- SrCaSn2O6 (P4/mmm): r²SCAN calculated band gap 2.40 eV
- zinc telluride, -4.5% [110] uniaxial strain: DFT-LDA calculated band gap 0.68 eV [expt.: unstrained ZnTe (sphalerite, F-43m): band gap 2.25 eV (at Γ)]
- CdPbS₂ (R3m): HSE06@PBE calculated band gap 1.97 eV
- Ge₃Si₃N₈ (R3): HSE06@PBE calculated band gap 4.31 eV
- chlorargyrite (silver chloride), initial symmetry P21/m: GW (G0W0@PBE) calculated band gap 2.19 eV [expt.: band gap 3.25 eV]
- SrHfO3 (Cmcm): HSE06@PBE calculated band gap 5.80 eV [expt.: SrHfO3 (cubic perovskite, Pm-3m): band gap 6.1 eV]
- HfP₂S₆ (Fdd2), biaxial ε∥ = -1%, (001) plane: HSE06@PBE calculated band gap 3.44 eV
- WReS2Se2 (P-6m2), at 2 GPa: PBE+D3(BJ) calculated band gap 0.00 eV